Calculated properties

rev-vdW-DF2//r2SCAN+rVV10 run on Cl-covered Si(110), neutral S atom on Si's site, 1.25 nm² cell (remark: r2SCAN+rVV10 missed its lab check; includes a rearrangement of the surface; includes the strain of a crowded layer; the dopant has lost some of that site's bonds) finished: segregation energy from the sixth atomic layer to the third atomic layer, negative if favourable = -0.02 eV